Simulation summary

K₃RbGe₂I₈ (Amm2) / PBEsol+D3 (remark: doubtful: it includes the strain energy of another functional's geometry) / alloy formation enthalpy from the I4/mmm parent compounds Rb₂GeI₄ and K₂GeI₄: 0.950 meV/atom